Calculations on the neutral point defect Vac_Te (next to 3 Sc) in Sc2Ge2Te5 (No. 164) (periodic cell with 36 atoms) with rev-vdW-DF2 (remark: doubtful: the moment doesn't fit the electron count, so bands are partly filled on this k-mesh) yield a total spin magnetic moment of the cell of 1.56 μB and a maximum atom-resolved spin moment of 0.211 μB. With DFT-LDA, we obtain for N substituting for O (site 2 of 3) in MoO3-II (P21/m) (1 in 24) a total spin magnetic moment of the cell of 1 μB and a maximum atom-resolved spin moment of 0.764 μB. With DFT (PBE), we obtain for the point defect Sc_Mg in OsMg2H6 (No. 225) (1 out of 8) (remark: doubtful) a total spin magnetic moment of the cell of 0.332 μB and a maximum atom-resolved spin moment of 0.083 μB. Calculations on the point defect N_O in siderite (iron carbonate) (with 4.17% nitrogen) with DFT (PBEsol) yield a total spin magnetic moment of the cell of 33 μB and a maximum atom-resolved spin moment of 3.423 μB. With DFT (PBEsol), we obtain for Sb substituting for Cu in CuAl2O4 (I41/amd) (1 in 4) (remark: doubtful) a total spin magnetic moment of the cell of 0.429 μB. With PBE+D3, we obtain for the point defect Hg_Al in AlBN2 (No. 26) (with 12.5% mercury) a total spin magnetic moment of the cell of 0.994 μB and a maximum atom-resolved spin moment of 0.323 μB. With DFT (PBE), we obtain for the point defect Fe_In in ordered Al0.75In0.25N (No. 215) (1 out of 4) a total spin magnetic moment of the cell of 5.001 μB and a maximum atom-resolved spin moment of 3.702 μB. With PBE+D3(BJ), we obtain for the neutral point defect Vac_Br in ordered PbBr0.5I1.5 (No. 156) (periodic cell with 24 atoms) a total spin magnetic moment of the cell of 1 μB and a maximum atom-resolved spin moment of 0.123 μB. Calculations on the point defect Sb_Ti in Ti2LaKO6 (No. 123) (with 25% antimony) with DFT (PBEsol) (remark: doubtful) yield a total spin magnetic moment of the cell of 0.493 μB and a maximum atom-resolved spin moment of 0.270 μB. With WC, we obtain for a vanadium substitutional on silicon (site 1 of 2) in ZrSi5N8 (No. 82) (1 out of 10) (remark: doubtful) a total spin magnetic moment of the cell of 1 μB. Calculations on the point defect Bi_Si in ScYSi2O7 (No. 5) (1 out of 6) with r2SCAN+D3(BJ)-ATM yield a total spin magnetic moment of the cell of 1 μB and a maximum atom-resolved spin moment of 0.348 μB. Calculations on a neutral Se vacancy (3-fold site) in Mo4GaSe8 (F-43m) (26-atom cell) with DFT (PBEsol) yield a total spin magnetic moment of the cell of 0.088 μB and a maximum atom-resolved spin moment of 0.026 μB. Calculations on the point defect F_S (site 2 of 3) in ordered WS1.5Se0.5 (No. 164) (with 5.56% fluorine) with DFT-LDA (remark: doubtful) yield a total spin magnetic moment of the cell of 0.247 μB and a maximum atom-resolved spin moment of 0.052 μB. With MS2, we obtain for the neutral point defect Vac_Cd (site 3 of 5) in HgCd5S6 (No. 6) (periodic cell with 24 atoms) (remark: doubtful: the moment doesn't fit the electron count, so bands are partly filled on this k-mesh) a total spin magnetic moment of the cell of 1.355 μB and a maximum atom-resolved spin moment of 0.205 μB. Calculations on the point defect Cd_Al (site 1 of 2) in Al2InScO6 (No. 146) (1 out of 8) with r2SCAN meta-GGA (remark: doubtful) yield a total spin magnetic moment of the cell of 1 μB. With PBEsol+D3(BJ), we obtain for the neutral point defect Vac_Al (6-fold site) in ordered In0.5Ga0.5AlO3 (No. 8) (periodic cell with 30 atoms) a total spin magnetic moment of the cell of 3 μB and a maximum atom-resolved spin moment of 0.621 μB. Calculations on the neutral point defect Vac_Si (4-fold site) in zinc metasilicate (No. 8) (periodic cell with 30 atoms) with DFT (PBEsol) (remark: doubtful) yield a total spin magnetic moment of the cell of 4 μB. With optB88-vdW, we obtain for Zn substituting for Al (site 2 of 2) in Al5GaN6 (P31m) (20% Zn) (remark: doubtful) a total spin magnetic moment of the cell of 0.000 μB and a maximum atom-resolved spin moment of 0.000 μB. Calculations on the neutral point defect Vac_N (next to 4 Ga) in AlGa2N3 (No. 186) (periodic cell with 48 atoms) with r2SCAN meta-GGA (remark: doubtful) yield a total spin magnetic moment of the cell of 0.187 μB and a maximum atom-resolved spin moment of 0.009 μB. With DFT (PBEsol), we obtain for the neutral point defect H_i in ordered Mg0.75Zn0.25O (No. 221) (periodic cell with 32 atoms) (remark: doubtful) a total spin magnetic moment of the cell of 0.414 μB and a maximum atom-resolved spin moment of 0.091 μB. With DFT (PBEsol), we obtain for the point defect Cl_O (site 3 of 10) in ScYSiO5 (No. 5) (1 out of 20) a total spin magnetic moment of the cell of 1 μB and a maximum atom-resolved spin moment of 0.223 μB. Calculations on the point defect Sn_As (site 1 of 2) in ordered AlP0.6As0.4 (No. 160) (1 out of 8) with DFT (PBEsol) (remark: doubtful: the moment doesn't fit the electron count, so bands are partly filled on this k-mesh) yield a total spin magnetic moment of the cell of 0.556 μB and a maximum atom-resolved spin moment of 0.141 μB. With DFT-LDA, we obtain for the point defect O_P in gallium phosphide (No. 156) (1 out of 18) (remark: doubtful) a total spin magnetic moment of the cell of 0.001 μB and a maximum atom-resolved spin moment of 0.000 μB. With DFT-LDA, we obtain for the point defect Li_Be in chalcopyrite BeGeP2 (1 out of 8) (remark: doubtful) a total spin magnetic moment of the cell of 0.005 μB and a maximum atom-resolved spin moment of 0.001 μB.